Relaxed structures from a DFT study of the reaction O-H* + SiH2(NEt2)2 → O-SiH2(NEt2)* + HNEt2 (first ligand exchange) on chlorinated α-Al2O3(0001), with 5.1 terminal Cl and 5.1 bridging OH per nm²

They can include metastable forms and reference structures, such as a clean host or a free molecule. Learned potentials proposed many of the starting structures, and made any amorphous part.

A slab (Al56C8Cl14H36N2O84Si), relaxed in r2SCAN+rVV10 with the first 49 atoms held:
201
Lattice="12.5758 0 0 -6.2879 10.891 0 0 0 32.5" pbc="T T F"
Cl 7.958 1.451 6
Cl 3.473 2.996 6
Cl -1.035 4.543 6
Cl 7.07 6.114 6
Cl 2.557 7.667 6
Cl -1.926 9.218 6
Cl 6.163 10.778 6.001
H 1.761 1.189 7.833
H 9.84 2.75 7.829
H 5.354 4.301 7.833
H 0.86 5.86 7.831
H -3.632 7.416 7.831
H 4.453 8.972 7.831
H -0.038 10.528 7.832
Al 7.937 1.525 8.087
Al 3.446 3.079 8.087
Al -1.046 4.635 8.087
Al 7.04 6.192 8.087
Al 2.547 7.748 8.087
Al -1.944 9.303 8.087
Al 6.141 10.86 8.087
O 1.212 1.088 8.631
O 9.296 2.645 8.631
O 4.805 4.2 8.631
O 0.312 5.756 8.629
O -4.177 7.312 8.631
O 3.905 8.868 8.629
O -0.585 10.424 8.63
O 10.987 0.624 8.8
O 3.785 1.535 8.829
O 6.496 2.179 8.801
O -0.706 3.09 8.828
O 2.005 3.735 8.8
O 7.377 4.646 8.828
O -2.487 5.291 8.801
O 2.886 6.202 8.827
O 5.598 6.847 8.8
O -1.605 7.758 8.828
O 1.106 8.403 8.801
O 6.479 9.314 8.828
O -3.385 9.959 8.801
O 1.988 10.87 8.827
Al 5.338 1.126 9.641
Al 0.847 2.682 9.64
Al 8.931 4.238 9.641
Al 4.44 5.794 9.639
Al -0.051 7.349 9.64
Al -4.543 8.906 9.641
Al 3.542 10.462 9.64
Al 2.734 0.521 9.986
Al 10.819 2.077 9.986
Al 6.328 3.632 9.986
Al 1.837 5.187 9.986
Al -2.655 6.744 9.986
Al 5.429 8.299 9.985
Al 0.938 9.855 9.985
O 4.307 0.079 10.879
O 6.746 0.546 10.911
O 9.609 0.964 10.922
O -0.184 1.635 10.88
O 2.254 2.102 10.913
O 5.118 2.52 10.923
O 7.901 3.191 10.879
O 10.34 3.659 10.914
O 0.627 4.076 10.924
O 3.41 4.745 10.879
O 5.849 5.214 10.912
O 8.712 5.632 10.924
O -1.082 6.301 10.88
O 1.356 6.769 10.912
O 4.22 7.188 10.922
O 7.003 7.858 10.879
O -3.135 8.326 10.912
O -0.271 8.743 10.923
O 2.512 9.414 10.878
O 4.95 9.881 10.912
O -4.763 10.299 10.923
Al 12.562 0.004 11.736
Al 8.071 1.559 11.735
Al 3.58 3.115 11.737
Al -0.911 4.671 11.74
Al 7.173 6.227 11.736
Al 2.681 7.782 11.735
Al -1.81 9.339 11.735
Al 5.407 1.03 12.244
Al 0.916 2.586 12.245
Al 9.002 4.141 12.246
Al 4.51 5.696 12.244
Al 0.018 7.253 12.245
Al -4.474 8.809 12.244
Al 3.611 10.364 12.244
O 8.36 0.067 13.058
O 11.223 0.488 13.069
O 1.087 0.954 13.102
O 3.868 1.624 13.058
O 6.733 2.042 13.066
O 9.173 2.51 13.103
O -0.623 3.181 13.062
O 2.241 3.6 13.07
O 4.681 4.066 13.103
O 7.463 4.736 13.058
O -2.249 5.157 13.074
O 0.188 5.622 13.106
O 2.971 6.291 13.056
O 5.835 6.711 13.069
O 8.273 7.179 13.103
O -1.524 7.847 13.056
O 1.344 8.267 13.067
O 3.783 8.733 13.102
O 6.563 9.403 13.058
O -3.149 9.823 13.069
O -0.711 10.291 13.099
Al 2.659 0.513 14.001
Al 10.745 2.069 14.004
Al 6.254 3.622 14.001
Al 1.762 5.179 14
Al -2.731 6.739 13.999
Al 5.354 8.291 14
Al 0.861 9.847 14
Al 8.139 1.461 14.333
Al 3.649 3.019 14.337
Al -0.841 4.577 14.344
Al 7.243 6.131 14.336
Al 2.752 7.686 14.334
Al -1.744 9.244 14.332
Al -6.233 10.798 14.334
O -0.193 8.83 15.142
O 6.982 0.411 15.181
O 9.69 1.05 15.156
O 2.492 1.968 15.181
O 5.2 2.604 15.155
O -2 3.526 15.188
O 0.712 4.16 15.158
O 6.086 5.079 15.181
O 8.797 5.72 15.156
O 1.595 6.632 15.175
O 4.304 7.272 15.154
O -2.898 8.192 15.182
O 5.185 9.746 15.18
O -4.682 10.385 15.155
O 7.768 3.053 15.341
O -0.314 1.498 15.352
O 3.286 4.61 15.361
O -1.198 6.171 15.378
O 6.877 7.722 15.36
O 2.383 9.273 15.359
O -2.107 10.834 15.357
Al 5.541 1.062 15.9
Al 1.049 2.614 15.898
Al 9.125 4.171 15.892
Al 4.646 5.731 15.9
Al 0.164 7.299 15.898
Al -4.341 8.843 15.898
Al 3.741 10.396 15.895
H 7.236 2.946 16.15
H 11.726 1.387 16.157
H 2.737 4.504 16.157
H -1.76 6.068 16.165
H 6.332 7.611 16.159
H 1.853 9.149 16.168
H -2.651 10.727 16.157
Cl 5.53 1.144 17.988
Cl 1.02 2.663 17.985
Cl 9.031 4.216 17.976
Cl 4.66 5.822 17.987
Cl 0.273 7.499 17.973
Cl -4.342 8.929 17.988
Cl 3.742 10.471 17.983
H -1.98 6.376 19.411
H -0.109 4.993 19.885
H 11.547 1.393 19.955
H 10.369 2.69 19.952
H -3.569 6.538 20.122
C -2.504 6.472 20.366
H -2.282 8.629 20.436
C 10.937 2.029 20.612
H 9.272 0.656 20.719
H 0.942 0.766 20.823
H 1.894 2.242 21.01
H 7.527 5.196 20.975
H 8.157 3.55 21.056
N -2.264 5.261 21.142
C -2.05 7.757 21.052
Si -0.697 4.558 21.187
H -0.971 7.74 21.222
C 9.966 1.155 21.398
C 1.304 1.497 21.549
N -0.792 2.868 21.453
C 8.004 4.465 21.631
H 10.481 0.379 21.966
H -2.54 7.889 22.019
H 9.386 1.76 22.098
H 1.966 0.973 22.242
C 9.329 4.98 22.182
C 0.158 2.162 22.304
H 0.207 5.024 22.281
H 7.308 4.249 22.445
H 9.148 5.874 22.796
H -0.374 1.411 22.899
H 9.753 4.227 22.852
H 0.567 2.882 23.017

A slab (Al56C8Cl14H36N2O84Si), relaxed in r2SCAN+rVV10 with the first 49 atoms held:
201
Lattice="12.5758 0 0 -6.2879 10.891 0 0 0 32.5" pbc="T T F"
Cl 7.958 1.451 6
Cl 3.473 2.996 6
Cl -1.035 4.543 6
Cl 7.07 6.114 6
Cl 2.557 7.667 6
Cl -1.926 9.218 6
Cl 6.163 10.778 6.001
H 1.761 1.189 7.833
H 9.84 2.75 7.829
H 5.354 4.301 7.833
H 0.86 5.86 7.831
H -3.632 7.416 7.831
H 4.453 8.972 7.831
H -0.038 10.528 7.832
Al 7.937 1.525 8.087
Al 3.446 3.079 8.087
Al -1.046 4.635 8.087
Al 7.04 6.192 8.087
Al 2.547 7.748 8.087
Al -1.944 9.303 8.087
Al 6.141 10.86 8.087
O 1.212 1.088 8.631
O 9.296 2.645 8.631
O 4.805 4.2 8.631
O 0.312 5.756 8.629
O -4.177 7.312 8.631
O 3.905 8.868 8.629
O -0.585 10.424 8.63
O 10.987 0.624 8.8
O 3.785 1.535 8.829
O 6.496 2.179 8.801
O -0.706 3.09 8.828
O 2.005 3.735 8.8
O 7.377 4.646 8.828
O -2.487 5.291 8.801
O 2.886 6.202 8.827
O 5.598 6.847 8.8
O -1.605 7.758 8.828
O 1.106 8.403 8.801
O 6.479 9.314 8.828
O -3.385 9.959 8.801
O 1.988 10.87 8.827
Al 5.338 1.126 9.641
Al 0.847 2.682 9.64
Al 8.931 4.238 9.641
Al 4.44 5.794 9.639
Al -0.051 7.349 9.64
Al -4.543 8.906 9.641
Al 3.542 10.462 9.64
Al 2.734 0.52 9.986
Al 10.819 2.077 9.986
Al 6.328 3.632 9.986
Al 1.837 5.188 9.986
Al -2.655 6.744 9.987
Al 5.43 8.299 9.986
Al 0.938 9.855 9.986
O 4.308 0.078 10.879
O 6.746 0.545 10.91
O 9.609 0.964 10.922
O -0.185 1.636 10.879
O 2.254 2.102 10.911
O 5.119 2.52 10.921
O 7.902 3.191 10.879
O 10.341 3.66 10.916
O 0.627 4.076 10.924
O 3.41 4.745 10.877
O 5.85 5.213 10.912
O 8.713 5.632 10.926
O -1.083 6.302 10.882
O 1.356 6.769 10.912
O 4.221 7.188 10.921
O 7.004 7.857 10.881
O -3.135 8.325 10.914
O -0.272 8.743 10.924
O 2.512 9.413 10.878
O 4.95 9.882 10.912
O -4.763 10.299 10.923
Al 12.562 0.004 11.735
Al 8.07 1.559 11.734
Al 3.58 3.115 11.734
Al -0.911 4.673 11.742
Al 7.173 6.226 11.74
Al 2.682 7.782 11.734
Al -1.81 9.339 11.737
Al 5.408 1.028 12.243
Al 0.914 2.587 12.244
Al 9.003 4.142 12.246
Al 4.512 5.697 12.243
Al 0.017 7.255 12.247
Al -4.474 8.808 12.245
Al 3.611 10.364 12.244
O 8.359 0.065 13.058
O 11.223 0.489 13.069
O 1.085 0.957 13.098
O 3.867 1.624 13.052
O 6.733 2.041 13.062
O 9.174 2.51 13.101
O -0.624 3.183 13.064
O 2.241 3.601 13.066
O 4.682 4.066 13.1
O 7.466 4.737 13.061
O -2.25 5.158 13.082
O 0.186 5.623 13.105
O 2.973 6.292 13.05
O 5.837 6.71 13.069
O 8.275 7.178 13.111
O -1.524 7.846 13.063
O 1.344 8.269 13.068
O 3.783 8.734 13.101
O 6.562 9.403 13.056
O -3.149 9.822 13.069
O -0.711 10.29 13.103
Al 2.658 0.514 13.993
Al 10.743 2.07 14.003
Al 6.255 3.621 14
Al 1.763 5.18 13.994
Al -2.732 6.739 14.008
Al 5.356 8.291 13.999
Al 0.861 9.846 14.006
Al 8.139 1.458 14.33
Al 3.65 3.02 14.332
Al -0.842 4.581 14.348
Al 7.245 6.129 14.343
Al 2.755 7.687 14.331
Al -1.744 9.243 14.338
Al -6.235 10.799 14.333
O 5.198 2.604 15.146
O -4.681 10.388 15.142
O 6.981 0.411 15.181
O 9.69 1.05 15.152
O 2.493 1.966 15.174
O -1.998 3.527 15.193
O 0.712 4.161 15.155
O 6.086 5.078 15.182
O 8.8 5.716 15.175
O 1.598 6.628 15.162
O 4.305 7.271 15.15
O -2.901 8.193 15.192
O -0.195 8.828 15.15
O 5.185 9.747 15.18
O 7.762 3.05 15.327
O -0.311 1.5 15.36
O 3.287 4.607 15.358
O -1.191 6.176 15.396
O 6.876 7.72 15.359
O 2.388 9.269 15.369
O -2.107 10.834 15.362
Al 5.54 1.067 15.894
Al 1.054 2.616 15.891
Al 9.121 4.157 15.898
Al 4.644 5.73 15.898
Al 0.181 7.3 15.903
Al -4.349 8.851 15.897
Al 3.744 10.399 15.899
H 7.244 2.936 16.144
H 11.723 1.385 16.161
H 2.741 4.498 16.156
H -1.768 6.087 16.174
H 6.334 7.612 16.162
H 1.869 9.126 16.184
H -2.658 10.731 16.157
Cl 5.527 1.196 17.98
Cl 1.096 2.7 17.979
Cl 8.973 4.061 17.981
Cl 4.648 5.831 17.984
Cl 0.439 7.511 17.965
Cl -4.418 8.994 17.977
Cl 3.772 10.515 17.986
H -2.497 6.779 18.965
H -0.978 4.972 19.205
H -1.496 9.235 19.253
C -0.62 4.904 20.237
H 0.474 4.867 20.172
H -2.245 10.496 20.205
H -0.862 2.751 20.259
C -1.69 9.553 20.283
Si -2.481 6.918 20.448
H 0.212 10.574 20.49
C -1.144 3.615 20.864
H 10.342 3.637 20.938
N -1.03 6.122 20.925
N -2.532 8.554 20.928
H -4.387 10.595 20.896
H 8.85 6.319 21.019
H 0.235 8.874 20.987
H 7.306 9.071 21.014
C -0.36 9.789 20.99
C -4.623 9.76 21.559
H 1.427 6.943 21.728
H -0.741 3.464 21.867
C -3.36 9.044 22.023
H -0.512 10.093 22.028
H 1.365 5.241 22.191
C -0.553 6.272 22.295
C 0.965 6.231 22.414
H -5.18 10.157 22.41
H -0.913 7.24 22.657
H -3.64 8.199 22.658
H -2.764 9.715 22.656
H -0.986 5.51 22.962
H 1.268 6.485 23.431

A slab (Al56C8Cl14H36N2O84Si), relaxed in r2SCAN+rVV10 with the first 49 atoms held:
201
Lattice="12.5758 0 0 -6.2879 10.891 0 0 0 32.5" pbc="T T F"
Cl 7.958 1.451 6
Cl 3.473 2.996 6
Cl -1.035 4.543 6
Cl 7.07 6.114 6
Cl 2.557 7.667 6
Cl -1.926 9.218 6
Cl 6.163 10.778 6.001
H 1.761 1.189 7.833
H 9.84 2.75 7.829
H 5.354 4.301 7.833
H 0.86 5.86 7.831
H -3.632 7.416 7.831
H 4.453 8.972 7.831
H -0.038 10.528 7.832
Al 7.937 1.525 8.087
Al 3.446 3.079 8.087
Al -1.046 4.635 8.087
Al 7.04 6.192 8.087
Al 2.547 7.748 8.087
Al -1.944 9.303 8.087
Al 6.141 10.86 8.087
O 1.212 1.088 8.631
O 9.296 2.645 8.631
O 4.805 4.2 8.631
O 0.312 5.756 8.629
O -4.177 7.312 8.631
O 3.905 8.868 8.629
O -0.585 10.424 8.63
O 10.987 0.624 8.8
O 3.785 1.535 8.829
O 6.496 2.179 8.801
O -0.706 3.09 8.828
O 2.005 3.735 8.8
O 7.377 4.646 8.828
O -2.487 5.291 8.801
O 2.886 6.202 8.827
O 5.598 6.847 8.8
O -1.605 7.758 8.828
O 1.106 8.403 8.801
O 6.479 9.314 8.828
O -3.385 9.959 8.801
O 1.988 10.87 8.827
Al 5.338 1.126 9.641
Al 0.847 2.682 9.64
Al 8.931 4.238 9.641
Al 4.44 5.794 9.639
Al -0.051 7.349 9.64
Al -4.543 8.906 9.641
Al 3.542 10.462 9.64
Al 2.735 0.52 9.987
Al 10.819 2.076 9.985
Al 6.327 3.633 9.985
Al 1.836 5.189 9.986
Al -2.655 6.744 9.985
Al 5.43 8.299 9.986
Al 0.939 9.855 9.987
O 4.309 0.076 10.881
O 6.745 0.544 10.912
O 9.609 0.963 10.923
O -0.183 1.633 10.878
O 2.254 2.103 10.911
O 5.118 2.52 10.921
O 7.901 3.189 10.877
O 10.339 3.656 10.908
O 0.626 4.076 10.922
O 3.407 4.749 10.878
O 5.847 5.215 10.91
O 8.711 5.632 10.92
O -1.081 6.303 10.878
O 1.358 6.773 10.917
O 4.219 7.188 10.926
O 7.004 7.857 10.878
O -3.133 8.325 10.915
O -0.269 8.744 10.928
O 2.51 9.413 10.882
O 4.949 9.88 10.913
O -4.761 10.299 10.923
Al 12.563 0.002 11.736
Al 8.07 1.559 11.734
Al 3.58 3.118 11.731
Al -0.914 4.671 11.731
Al 7.173 6.226 11.734
Al 2.683 7.785 11.746
Al -1.809 9.336 11.742
Al 5.406 1.028 12.244
Al 0.916 2.585 12.244
Al 9.001 4.138 12.241
Al 4.506 5.702 12.243
Al 0.02 7.253 12.247
Al -4.47 8.807 12.246
Al 3.61 10.367 12.248
O 8.355 0.065 13.059
O 11.226 0.488 13.07
O 1.088 0.954 13.102
O 3.864 1.622 13.05
O 6.733 2.042 13.063
O 9.17 2.509 13.099
O -0.623 3.174 13.058
O 2.239 3.602 13.068
O 4.676 4.07 13.091
O 7.462 4.736 13.05
O -2.251 5.15 13.057
O 0.193 5.621 13.1
O 2.968 6.296 13.068
O 5.835 6.714 13.068
O 8.277 7.176 13.104
O -1.515 7.85 13.063
O 1.342 8.271 13.089
O 3.777 8.735 13.109
O 6.567 9.402 13.054
O -3.145 9.822 13.073
O -0.71 10.29 13.114
Al 2.659 0.512 13.997
Al 10.741 2.065 14.007
Al 6.251 3.626 13.987
Al 1.759 5.183 14.006
Al -2.725 6.729 14.003
Al 5.355 8.291 13.996
Al 0.86 9.852 14.007
Al 8.137 1.464 14.333
Al 3.641 3.022 14.323
Al -0.846 4.566 14.324
Al 7.246 6.13 14.334
Al -1.737 9.241 14.348
Al -6.227 10.797 14.335
Al 2.75 7.696 14.357
O 9.684 1.048 15.143
O 5.194 2.612 15.12
O 6.98 0.412 15.185
O 2.49 1.967 15.174
O -2.002 3.522 15.18
O 0.704 4.161 15.152
O 6.086 5.076 15.166
O 8.792 5.71 15.153
O 1.595 6.641 15.202
O 4.306 7.271 15.159
O -2.896 8.188 15.185
O -0.181 8.828 15.184
O 5.191 9.738 15.165
O -4.675 10.382 15.153
O -1.229 6.162 15.299
O -0.305 1.487 15.38
O 7.769 3.049 15.354
O 3.281 4.61 15.361
O 6.883 7.717 15.366
O 2.41 9.29 15.42
O -2.099 10.834 15.375
Al 5.538 1.086 15.882
Al 1.051 2.619 15.898
Al 9.13 4.167 15.899
Al 4.65 5.723 15.887
Al 0.128 7.261 15.894
Al -4.336 8.841 15.901
Al 3.78 10.421 15.909
H -1.733 6.048 16.126
H 11.755 1.334 16.197
H 7.235 2.934 16.161
H 2.744 4.487 16.164
H 6.333 7.604 16.161
H 1.819 9.219 16.191
H -2.655 10.73 16.168
Cl 5.545 1.375 17.948
Cl 1.13 2.746 17.985
Cl 9.094 4.227 17.987
Cl 4.722 5.803 17.974
Cl -0.131 7.049 17.961
Cl -4.306 8.956 17.99
Cl 4.109 10.721 17.956
H 1.118 9.698 18.55
H 2.536 7.972 18.988
H 3.594 0.339 19.711
H 7.761 0.707 20.004
C 2.837 7.952 20.039
H 3.936 8.003 20.047
Si 1.119 10.159 19.98
H 2.784 5.789 20.1
H -1.97 8.665 20.546
H 1.303 6.556 20.679
C 2.392 6.634 20.667
H -0.35 8.016 20.65
N 2.299 9.136 20.693
N -0.417 10.082 20.742
C 3.687 0.415 20.795
H 5.671 1.247 20.867
H 3.24 1.359 21.113
C -1.006 8.787 21.059
C 5.148 0.358 21.228
H -3.186 10.498 21.239
H 2.749 6.539 21.694
H 9.426 0.508 22.046
H 3.785 8.985 22.137
C 2.726 9.273 22.082
H 5.19 0.406 22.327
H 7.81 0.104 22.641
C -1.183 8.537 22.552
C 2.568 10.679 22.634
H -1.549 7.524 22.725
H 2.185 8.57 22.732
H -1.901 9.228 22.997
H -0.232 8.655 23.076
H 2.929 10.712 23.663

A slab (Al56C8Cl14H36N2O84Si), relaxed in r2SCAN+rVV10 with the first 49 atoms held:
201
Lattice="12.5758 0 0 -6.2879 10.891 0 0 0 32.5" pbc="T T F"
Cl 7.958 1.451 6
Cl 3.473 2.996 6
Cl -1.035 4.543 6
Cl 7.07 6.114 6
Cl 2.557 7.667 6
Cl -1.926 9.218 6
Cl 6.163 10.778 6.001
H 1.761 1.189 7.833
H 9.84 2.75 7.829
H 5.354 4.301 7.833
H 0.86 5.86 7.831
H -3.632 7.416 7.831
H 4.453 8.972 7.831
H -0.038 10.528 7.832
Al 7.937 1.525 8.087
Al 3.446 3.079 8.087
Al -1.046 4.635 8.087
Al 7.04 6.192 8.087
Al 2.547 7.748 8.087
Al -1.944 9.303 8.087
Al 6.141 10.86 8.087
O 1.212 1.088 8.631
O 9.296 2.645 8.631
O 4.805 4.2 8.631
O 0.312 5.756 8.629
O -4.177 7.312 8.631
O 3.905 8.868 8.629
O -0.585 10.424 8.63
O 10.987 0.624 8.8
O 3.785 1.535 8.829
O 6.496 2.179 8.801
O -0.706 3.09 8.828
O 2.005 3.735 8.8
O 7.378 4.646 8.828
O -2.487 5.291 8.801
O 2.886 6.202 8.827
O 5.598 6.847 8.8
O -1.605 7.758 8.828
O 1.106 8.403 8.801
O 6.479 9.314 8.828
O -3.385 9.958 8.801
O 1.988 10.87 8.827
Al 5.338 1.126 9.641
Al 0.847 2.682 9.64
Al 8.931 4.238 9.641
Al 4.44 5.794 9.639
Al -0.051 7.35 9.64
Al -4.543 8.906 9.64
Al 3.542 10.462 9.64
Al 2.734 0.52 9.985
Al 10.818 2.078 9.986
Al 6.328 3.632 9.986
Al 1.836 5.187 9.986
Al -2.654 6.743 9.988
Al 5.43 8.299 9.986
Al 0.938 9.855 9.986
O 4.308 0.078 10.877
O 6.747 0.545 10.91
O 9.609 0.965 10.923
O -0.186 1.637 10.878
O 2.253 2.102 10.908
O 5.119 2.52 10.92
O 7.902 3.192 10.88
O 10.341 3.661 10.919
O 0.626 4.076 10.926
O 3.411 4.744 10.876
O 5.85 5.213 10.913
O 8.713 5.632 10.928
O -1.083 6.301 10.884
O 1.355 6.768 10.912
O 4.222 7.188 10.92
O 7.004 7.856 10.88
O -3.135 8.324 10.913
O -0.272 8.742 10.924
O 2.512 9.413 10.878
O 4.949 9.882 10.91
O -4.763 10.299 10.92
Al 12.561 0.005 11.731
Al 8.071 1.56 11.735
Al 3.58 3.113 11.731
Al -0.91 4.673 11.748
Al 7.173 6.225 11.74
Al 2.682 7.781 11.734
Al -1.811 9.339 11.735
Al 5.41 1.027 12.242
Al 0.912 2.588 12.243
Al 9.004 4.143 12.249
Al 4.513 5.694 12.242
Al 0.016 7.255 12.249
Al -4.475 8.807 12.242
Al 3.61 10.364 12.245
O 3.869 1.624 13.048
O 2.975 6.291 13.047
O 6.56 9.402 13.05
O 8.359 0.063 13.06
O 11.222 0.49 13.068
O 1.084 0.957 13.091
O 6.733 2.041 13.063
O 9.175 2.511 13.104
O -0.624 3.184 13.069
O 2.242 3.599 13.062
O 4.685 4.064 13.101
O 7.466 4.737 13.066
O -2.25 5.161 13.092
O 0.184 5.622 13.109
O 5.837 6.708 13.069
O 8.272 7.179 13.112
O -1.528 7.843 13.063
O 1.344 8.269 13.068
O 3.784 8.732 13.099
O -3.149 9.82 13.064
O -0.712 10.289 13.1
Al 2.657 0.515 13.985
Al 10.743 2.071 14.01
Al 6.256 3.619 14.004
Al 1.765 5.176 13.991
Al -2.737 6.743 14.008
Al 5.356 8.291 13.995
Al 0.859 9.844 14.011
Al 8.138 1.457 14.33
Al 3.653 3.016 14.329
Al 7.243 6.128 14.345
Al 2.758 7.686 14.33
Al -1.75 9.244 14.334
Al 6.337 10.8 14.324
Al -0.841 4.585 14.36
O 1.599 6.621 15.15
O -0.203 8.829 15.14
O -4.683 10.392 15.128
O 6.981 0.412 15.183
O 9.688 1.048 15.154
O 2.494 1.964 15.166
O 5.2 2.601 15.153
O -1.997 3.528 15.201
O 0.715 4.156 15.161
O 6.086 5.078 15.191
O 8.801 5.718 15.176
O 4.308 7.269 15.151
O -2.906 8.196 15.196
O 5.185 9.745 15.173
O 7.763 3.053 15.326
O 3.283 4.604 15.342
O -0.31 1.492 15.36
O -1.173 6.179 15.438
O 6.875 7.723 15.355
O 2.389 9.26 15.378
O -2.112 10.835 15.35
Al 5.537 1.058 15.9
Al 1.056 2.608 15.887
Al 9.121 4.16 15.901
Al 4.635 5.724 15.894
Al 0.2 7.316 15.904
Al -4.357 8.86 15.889
Al 3.742 10.395 15.897
H 7.241 2.941 16.141
H 2.741 4.497 16.144
H 6.319 7.632 16.149
H -2.663 10.739 16.147
H 11.743 1.357 16.171
H -1.768 6.109 16.206
H 1.894 9.082 16.206
Cl 0.682 7.69 17.911
Cl 5.498 1.122 17.988
Cl 1.108 2.65 17.976
Cl 8.96 4.056 17.985
Cl 4.551 5.779 17.982
Cl -4.499 9.068 17.961
Cl 3.813 10.524 17.983
H -2.366 6.83 18.571
H -0.893 5.05 18.957
H 7.289 6.213 19.378
H -1.581 8.788 19.792
H 0.549 5.038 19.946
Si -2.107 7.404 19.938
C -0.548 5.06 19.996
H -0.69 2.907 20.209
C 7.029 6.271 20.436
N -0.998 6.294 20.618
H 6.336 7.105 20.567
H -2.148 3.779 20.692
C -1.057 3.807 20.703
H 6.499 5.354 20.705
H -5.064 9.009 20.85
H -3.444 9.668 20.793
N -3.49 7.603 20.927
H 1.708 6.6 21.112
H 0.967 8.202 21.091
H 8.922 5.553 21.164
C 8.286 6.436 21.282
C -4.056 8.899 21.271
H -0.728 3.772 21.743
C 1.047 7.273 21.66
C -0.332 6.653 21.866
H 8.021 6.472 22.345
H -0.975 7.356 22.406
H -0.252 5.769 22.51
H 1.518 7.497 22.619
C -4.106 9.163 22.772
H -4.494 10.165 22.965
H -3.109 9.088 23.21
H -4.757 8.456 23.289

A slab (Al56C4Cl14H25NO84Si), relaxed in r2SCAN+rVV10 with the first 49 atoms held:
185
Lattice="12.5758 0 0 -6.2879 10.891 0 0 0 32.5" pbc="T T F"
Cl 7.958 1.451 6
Cl 3.473 2.996 6
Cl -1.035 4.543 6
Cl 7.07 6.114 6
Cl 2.557 7.667 6
Cl -1.926 9.218 6
Cl 6.163 10.778 6.001
H 1.761 1.189 7.833
H 9.84 2.75 7.829
H 5.354 4.301 7.833
H 0.86 5.86 7.831
H -3.632 7.416 7.831
H 4.453 8.972 7.831
H -0.038 10.528 7.832
Al 7.937 1.525 8.087
Al 3.446 3.079 8.087
Al -1.046 4.635 8.087
Al 7.04 6.192 8.087
Al 2.547 7.748 8.087
Al -1.944 9.303 8.087
Al 6.141 10.86 8.087
O 1.212 1.088 8.631
O 9.296 2.645 8.631
O 4.805 4.2 8.631
O 0.312 5.756 8.629
O -4.177 7.312 8.631
O 3.905 8.868 8.629
O -0.585 10.424 8.63
O 10.987 0.624 8.8
O 3.785 1.535 8.829
O 6.496 2.179 8.801
O -0.706 3.09 8.828
O 2.005 3.735 8.8
O 7.377 4.646 8.828
O -2.487 5.291 8.801
O 2.886 6.202 8.827
O 5.598 6.847 8.8
O -1.605 7.758 8.828
O 1.106 8.403 8.801
O 6.479 9.314 8.828
O -3.385 9.959 8.801
O 1.988 10.87 8.827
Al 5.338 1.126 9.641
Al 0.847 2.682 9.64
Al 8.931 4.238 9.641
Al 4.44 5.794 9.639
Al -0.051 7.349 9.64
Al -4.543 8.906 9.641
Al 3.542 10.462 9.64
Al 2.735 0.522 9.982
Al 10.819 2.081 9.989
Al 6.328 3.63 9.983
Al 1.836 5.187 9.991
Al -2.649 6.741 9.99
Al 5.425 8.301 9.98
Al 0.939 9.854 9.987
O 4.309 0.074 10.873
O 6.748 0.543 10.907
O 9.609 0.966 10.918
O -0.187 1.643 10.881
O 2.253 2.102 10.907
O 5.122 2.518 10.915
O 7.904 3.193 10.874
O 10.345 3.669 10.932
O 0.627 4.081 10.94
O 3.412 4.742 10.876
O 5.847 5.211 10.905
O 8.716 5.634 10.93
O -1.078 6.295 10.899
O 1.354 6.762 10.922
O 4.219 7.186 10.916
O 6.998 7.859 10.869
O -3.136 8.324 10.908
O -0.272 8.737 10.926
O 2.511 9.412 10.876
O 4.948 9.885 10.907
O -4.765 10.302 10.918
Al 12.556 0.012 11.73
Al 8.073 1.562 11.73
Al 3.584 3.107 11.728
Al 7.162 6.227 11.722
Al 2.684 7.78 11.737
Al -1.809 9.338 11.729
Al -0.906 4.669 11.787
Al 5.418 1.017 12.239
Al 4.506 5.687 12.24
Al -4.487 8.823 12.221
Al 3.61 10.367 12.244
Al 0.915 2.595 12.252
Al 9.005 4.147 12.252
Al 0.021 7.247 12.264
O 3.878 1.616 13.033
O 6.557 9.41 13.038
O 8.358 0.061 13.055
O 11.224 0.499 13.063
O 1.087 0.957 13.091
O 6.735 2.035 13.055
O 9.174 2.513 13.088
O -0.616 3.2 13.089
O 2.253 3.597 13.066
O 4.692 4.057 13.097
O 7.461 4.742 13.051
O -2.242 5.186 13.123
O 2.978 6.285 13.054
O 5.826 6.705 13.056
O 8.237 7.195 13.077
O -1.539 7.825 13.063
O 1.35 8.261 13.071
O 3.788 8.729 13.088
O -3.148 9.81 13.055
O -0.707 10.275 13.099
O 0.185 5.631 13.182
Al -2.812 6.765 13.942
Al 2.67 0.502 13.964
Al 10.739 2.085 14.003
Al 6.265 3.611 14.002
Al 1.791 5.168 14.024
Al 5.356 8.294 13.983
Al 0.871 9.832 14.022
Al 8.136 1.457 14.322
Al 3.667 3.006 14.32
Al 7.212 6.127 14.323
Al 2.769 7.69 14.334
Al -1.742 9.227 14.33
Al -6.234 10.801 14.322
Al -0.801 4.597 14.454
O 9.687 1.057 15.135
O 2.53 1.93 15.143
O 8.788 5.755 15.136
O -0.21 8.781 15.119
O -4.67 10.378 15.119
O 6.982 0.405 15.182
O 5.209 2.59 15.15
O -2.028 3.541 15.182
O 0.767 4.075 15.188
O 6.081 5.073 15.183
O 1.637 6.62 15.182
O 4.321 7.269 15.151
O -2.896 8.168 15.186
O 5.188 9.744 15.158
O 7.767 3.067 15.283
O 3.299 4.592 15.349
O 6.864 7.724 15.315
O -2.099 10.814 15.339
O -0.309 1.482 15.375
O 2.404 9.275 15.356
Al 5.539 1.048 15.899
Al 1.105 2.52 15.919
Al 9.109 4.218 15.881
Al 4.641 5.726 15.9
Al -4.359 8.836 15.868
Al 3.748 10.408 15.876
O -0.908 5.965 16.017
Al 0.266 7.344 15.981
H 7.27 2.968 16.116
H 2.744 4.487 16.142
H 6.31 7.649 16.112
H -2.674 10.75 16.121
H 11.746 1.317 16.185
H 1.933 9.062 16.217
H -0.976 3.777 17.369
Si -0.543 5.176 17.521
H 0.938 5.222 17.605
Cl 1.023 8.206 17.802
Cl 8.661 4.081 17.932
H -2.271 7.469 17.921
Cl -4.661 8.994 17.934
Cl 3.951 10.667 17.947
Cl 5.448 1.079 17.989
Cl 1.359 2.269 17.994
Cl 4.591 5.781 17.991
N -1.188 5.975 18.851
C -2.198 7.021 18.917
H -3.188 6.598 19.127
H -0.89 8.526 19.781
H 0.091 4.691 19.889
C -1.881 8.103 19.94
H -2.614 8.905 19.859
C -0.72 5.397 20.117
H -2.2 3.831 20.336
H -0.259 6.183 20.724
C -1.803 4.673 20.903
H -1.932 7.717 20.959
H -2.632 5.341 21.141
H -1.395 4.297 21.842
